At the r2SCAN+rVV10 level, 1T-TiLiS2 shows a width of the clear window above the lowest plasmon of 0.54 eV, a width of the hyperbolic range of photon energy of 0.68 eV, a chroma C* of 9, a lightness L* of 57, a redness a* of -8 and a yellowness b* of -6.

According to r2SCAN, cubic Bi7Sr in Pm-3m, No. 221 has a width of the clear window above the lowest plasmon of 0.00 eV, a width of the hyperbolic range of photon energy of 0.00 eV, a chroma C* of 3, a lightness L* of 98, a redness a* of -1 and a yellowness b* of 3.

According to r2SCAN, AcTeSe in P4/nmm has a width of the clear window above the lowest plasmon of 0.56 eV, a width of the hyperbolic range of photon energy of 1.85 eV, a chroma C* of 42, a lightness L* of 61, a redness a* of 33 and a yellowness b* of 26.

At the r2SCAN level, tetragonal Nb5BaO8 in P4/m, No. 83 shows a width of the clear window above the lowest plasmon of 0.00 eV, a width of the hyperbolic range of photon energy of 0.00 eV, a chroma C* of 1, a lightness L* of 69, a redness a* of 0.00 and a yellowness b* of 1.

According to r2SCAN, tetragonal BiBaI in P4/nmm, No. 129 has a width of the clear window above the lowest plasmon of 0.08 eV, a width of the hyperbolic range of photon energy of 1.94 eV, a chroma C* of 40, a lightness L* of 69, a redness a* of 28 and a yellowness b* of 29.

According to r2SCAN+rVV10, trigonal Ag3K2BH4 in P-3, No. 147 has a width of the clear window above the lowest plasmon of 0.39 eV, a width of the hyperbolic range of photon energy of 1.50 eV, a chroma C* of 7, a lightness L* of 86, a redness a* of -1 and a yellowness b* of 7.

According to r2SCAN+rVV10, AlB2-type YB2 in P6/mmm has a width of the clear window above the lowest plasmon of 0.00 eV, a width of the hyperbolic range of photon energy of 0.00 eV, a chroma C* of 6, a lightness L* of 65, a redness a* of 0.00 and a yellowness b* of 6.

According to r2SCAN+rVV10, cubic BiSnLi2 in Fm-3m, No. 225 has a width of the clear window above the lowest plasmon of 0.00 eV, a width of the hyperbolic range of photon energy of 0.00 eV, a chroma C* of 2, a lightness L* of 97, a redness a* of 0.00 and a yellowness b* of 2.

According to r2SCAN+rVV10, trigonal Ti2NaCO2 in P-3m1, No. 164 has a width of the clear window above the lowest plasmon of 0.07 eV, a width of the hyperbolic range of photon energy of 1.10 eV, a chroma C* of 25, a lightness L* of 69, a redness a* of -5 and a yellowness b* of 24.

At the r2SCAN+rVV10 level, Re2O3NF2 in Pmmm shows a width of the clear window above the lowest plasmon of 0.04 eV, a width of the hyperbolic range of photon energy of 1.50 eV, a chroma C* of 20, a lightness L* of 68, a redness a* of 10 and a yellowness b* of 17.

At the r2SCAN+rVV10 level, hexagonal ZrI3 in P63/mcm, No. 193 shows a width of the clear window above the lowest plasmon of 1.43 eV, a width of the hyperbolic range of photon energy of 1.13 eV, a chroma C* of 12, a lightness L* of 49, a redness a* of 1 and a yellowness b* of -12.

According to r2SCAN+rVV10, trigonal YLi2S2 in P-3m1, No. 164 has a width of the clear window above the lowest plasmon of 1.88 eV, a width of the hyperbolic range of photon energy of 1.51 eV, a chroma C* of 39, a lightness L* of 52, a redness a* of 28 and a yellowness b* of 27.

At the r2SCAN level, cubic Cd2PtMg in Fm-3m, No. 225 shows a width of the clear window above the lowest plasmon of 0.00 eV, a width of the hyperbolic range of photon energy of 0.00 eV, a chroma C* of 27, a lightness L* of 70, a redness a* of 26 and a yellowness b* of -7.

According to r2SCAN, orthorhombic CuSr2O3 in Immm, No. 71 has a width of the clear window above the lowest plasmon of 0.82 eV, a width of the hyperbolic range of photon energy of 1.75 eV, a chroma C* of 28, a lightness L* of 46, a redness a* of 26 and a yellowness b* of 9.

According to r2SCAN+rVV10, BaMg2PdH8 in P-3m1 has a width of the clear window above the lowest plasmon of 0.00 eV, a width of the hyperbolic range of photon energy of 0.88 eV, a chroma C* of 19, a lightness L* of 61, a redness a* of 2 and a yellowness b* of 19.

According to r2SCAN, ScHfTi2N4 in P3m1 has a width of the clear window above the lowest plasmon of 0.00 eV, a width of the hyperbolic range of photon energy of 0.00 eV, a chroma C* of 72, a lightness L* of 86, a redness a* of -2 and a yellowness b* of 72.

According to r2SCAN, cubic DyCaS2 in Fd-3m, No. 227 has a width of the clear window above the lowest plasmon of 1.74 eV, a width of the hyperbolic range of photon energy of 0.00 eV, a chroma C* of 59, a lightness L* of 51, a redness a* of 39 and a yellowness b* of 44.

At the r2SCAN+rVV10 level, 1H-AlCaSi shows a width of the clear window above the lowest plasmon of 0.00 eV, a width of the hyperbolic range of photon energy of 0.15 eV, a chroma C* of 8, a lightness L* of 70, a redness a* of -8 and a yellowness b* of 0.00.

According to r2SCAN, orthorhombic TiSBr in Pmmn, No. 59 has a width of the clear window above the lowest plasmon of 0.00 eV, a width of the hyperbolic range of photon energy of 1.31 eV, a chroma C* of 7, a lightness L* of 62, a redness a* of -6 and a yellowness b* of 4.

According to r2SCAN, hexagonal Au2Ac in P6/mmm, No. 191 has a width of the clear window above the lowest plasmon of 0.00 eV, a width of the hyperbolic range of photon energy of 0.00 eV, a chroma C* of 16, a lightness L* of 88, a redness a* of -4 and a yellowness b* of 16.

According to r2SCAN+rVV10, trigonal Lu2PBr2 in P-3m1, No. 164 has a width of the clear window above the lowest plasmon of 0.85 eV, a width of the hyperbolic range of photon energy of 1.40 eV, a chroma C* of 24, a lightness L* of 45, a redness a* of 1 and a yellowness b* of -24.

According to r2SCAN, tetragonal BiSrKIBr in P4/nmm, No. 129 has a width of the clear window above the lowest plasmon of 0.49 eV, a width of the hyperbolic range of photon energy of 1.89 eV, a chroma C* of 54, a lightness L* of 63, a redness a* of 30 and a yellowness b* of 45.

According to r2SCAN, tetragonal SrNaSbI2 in P4/nmm, No. 129 has a width of the clear window above the lowest plasmon of 0.61 eV, a width of the hyperbolic range of photon energy of 1.86 eV, a chroma C* of 49, a lightness L* of 58, a redness a* of 32 and a yellowness b* of 38.

According to r2SCAN, thiospinel CuIr2S4 in Fd-3m has a width of the clear window above the lowest plasmon of 0.00 eV, a width of the hyperbolic range of photon energy of 0.00 eV, a chroma C* of 2, a lightness L* of 66, a redness a* of -2 and a yellowness b* of -1.

At the r2SCAN level, tetragonal ordered ScHf1.5Ti3.5N6 in P4/mmm, No. 123 shows a width of the clear window above the lowest plasmon of 0.00 eV, a width of the hyperbolic range of photon energy of 0.00 eV, a chroma C* of 70, a lightness L* of 85, a redness a* of -2 and a yellowness b* of 70.

According to r2SCAN+rVV10, rock-salt HgTe in Fm-3m has a width of the clear window above the lowest plasmon of 0.00 eV, a width of the hyperbolic range of photon energy of 0.00 eV, a chroma C* of 8, a lightness L* of 82, a redness a* of -1 and a yellowness b* of -8.

At the r2SCAN+rVV10 level, tetragonal TaO2 in I41/amd, No. 141 shows a width of the clear window above the lowest plasmon of 1.61 eV, a width of the hyperbolic range of photon energy of 1.60 eV, a chroma C* of 24, a lightness L* of 86, a redness a* of -10 and a yellowness b* of 22.

According to r2SCAN, Au2GaAl3 in Pn-3m has a width of the clear window above the lowest plasmon of 0.00 eV, a width of the hyperbolic range of photon energy of 0.00 eV, a chroma C* of 27, a lightness L* of 65, a redness a* of 20 and a yellowness b* of -19.

According to r2SCAN, rhombohedral ZrYSe2 in R-3m, No. 166 has a width of the clear window above the lowest plasmon of 0.00 eV, a width of the hyperbolic range of photon energy of 0.00 eV, a chroma C* of 17, a lightness L* of 86, a redness a* of 0.00 and a yellowness b* of 17.

According to r2SCAN+rVV10, rhombohedral HfNaSeS in R-3m, No. 166 has a width of the clear window above the lowest plasmon of 0.43 eV, a width of the hyperbolic range of photon energy of 1.16 eV, a chroma C* of 17, a lightness L* of 47, a redness a* of -14 and a yellowness b* of -10.

According to r2SCAN+rVV10, monoclinic TaHg4Cl6 in C2/m, No. 12 has a width of the clear window above the lowest plasmon of 0.26 eV, a width of the hyperbolic range of photon energy of 2.33 eV, a chroma C* of 21, a lightness L* of 73, a redness a* of -6 and a yellowness b* of 20.

According to r2SCAN, hexagonal Nb3CsS6 in P-62m, No. 189 has a width of the clear window above the lowest plasmon of 1.24 eV, a width of the hyperbolic range of photon energy of 0.57 eV, a chroma C* of 10, a lightness L* of 58, a redness a* of 0.00 and a yellowness b* of -10.